Simulation summary

| Formula | Symmetry | System | Functional | Result |
|---|---|---|---|---|
| FePd (iron palladium) | #129 | - | GGA-PBEsol | mean current spin polarization ⟨P⟩ (e-ph scattering only) 90 %; highest spin polarisation of the phonon-limited conductivity along any direction 97 %; abs(mean current spin polarization), e–ph scattering only 90 %; phonon-limited electrical resistivity at 300 K in the lowest-resistivity direction 3.05 μΩ cm |
| Ti3SnO8 | Immm | (010) surface | r²SCAN | surface energy σ 0.70 J m-2 |
| chalcopyrite zinc tin nitride | - | - | r²SCAN+rVV10 | G 68 GPa; elastic modulus (E) 177 GPa |
| α-PbO2-type tin(IV) oxide | #60 | carriers: electrons | a thermal average over PBEsol's bands (fitted to HSE06's) | electron conductivity effective mass (HSE06) 0.225 m_0 |
| AlTi<sub>4</sub>N<sub>5</sub> | #156 | wavelength: 800, thickness: 10 | r²SCAN | smallest eigenvalue of the plasma frequency tensor 0.00 eV; ratio of the second-largest to the largest principal plasma energy 1; reflectance R at λ = 800 nm 91 %; localized surface plasmon resonance quality factor −ε<sub>1</sub>/ε<sub>2</sub> at 800 nm 5.01; L* value 79; redness (a*) 8 |
| ScRh3Ga2 | Cmmm | (010) surface | r²SCAN | work function Φ 4.76 eV |
| GaGe<sub>2</sub>AsTe<sub>6</sub> | #146 | temperature: 600, bands: hse06, carriers: holes, doping: 19 | AMSET without the carriers' screening of phonons (r²SCAN's bands fitted to HSE06's, with spin-orbit coupling) | AMSET thermopower at 600 K for 10¹⁹ cm⁻³ hole doping 372 uV/K |
| CaCu<sub>2</sub>O<sub>4</sub> | #88 | temperature: 300, grain: 50, mass of: Ca, mass: 63.5 | Boltzmann equation in r²SCAN+U, with Ca's mass set to 63.5 | r2SCAN+U mean phonon thermal conductivity κ<sub>ph</sub> from the Boltzmann transport equation for 50 nm grains at 300 K with the mass of one atomic species altered 7.48 W m-1 K-1 |